DFT results

thermal ALD of Ru on Ru(0001) from Ru(C6H6)(chd), then O2 (doses: 10 Pa for 2 s then 100 Pa for 10 s, with 5 s purges, chd: 1,3-cyclohexadiene) was studied in a mean-field microkinetic model on rev-vdW-DF2 (worse than guessing on published processes) (remark: this model missed its lab check; depends on steps whose barriers are unknown; the model has no sink for the precursor's carbon, so any that stays limits growth; self-limited growth), where its net Ru growth per cycle (300 °C) equals 3.5 atoms/nm² and its net Ru growth per cycle (400 °C) equals 2.2 atoms/nm².